Calculated properties

Task: estimate the rev-vdW-DF2 result for the band of the Si-N stretch of NH2 bonded to Si (3 modes per cell) at the reacting site before the step N-H* + Hf(NMe2)4 → N-Hf(NMe2)3* + HNMe2 on amorphous Si3N4 surface carrying 4.3 × 10¹⁴ NH2/cm² and 4.3 × 10¹⁴ NH/cm² (cell area 1.2 nm²) (remark: not checked against measurements; one small patch, and a learned potential made the glass).
Answer: out-of-plane IR intensity per cell 62 km/mol

Task: estimate the GGA-PBEsol result for the band of the wag of NH2 bonded to Ge (mixed with the Ge-N stretch of NH2 bonded to Ge; one mode per cell) at the reacting site after the step NH3(g) → NH2* + H* (at neighbouring atoms of two dimers in one row (bare Ge and bare Ge)) on clean Si(001)-2×1 (2.4 nm² cell) (remark: not checked against measurements; the product may have lower forms; rough, from few k-points).
Answer: IIR per cell (in-plane, x + y) 74 km/mol